Calculated properties

Compound, Symmetry, Functional, Result
CrCdTlF6, Imma, r²SCAN+U, me* 2.30 mₑ
Ca5Ni2As, I4/mcm, DFT-r2SCAN, average Bader volume of Ca 16.6 Å³; average Bader volume of Ni 35.6 Å³; average Bader volume of As 47.2 Å³
Rh9Ni2Co, P4/mmm, DFT-r2SCAN, DOS(EF) 0.90 per eV per atom
AuCu4Ca2As3, P-4m2, DFT-r2SCAN, density 7.10 g/cm^3